DFT results

When AsTa (P63/mmc) is calculated with r2SCAN, the calculated bandgap is 0.00 eV.
When a (0001)-oriented CoMgO3 surface (R-3) (9.0 Å film) is calculated with PBEsol (remark: doubtful: so small a gap may close between the k-points), the calculated bandgap is 0.03 eV.
We ran PBEsol on a (100) film of AgNiO2 (about 10 Å thick (on the ordered crystal's own axes)) and found that its calculated bandgap is 0.00 eV.
When a (11-20)-oriented C2CuNZr4 surface (R-3m) (4.9 Å film) is calculated with HSE06, the calculated bandgap is 0.00 eV.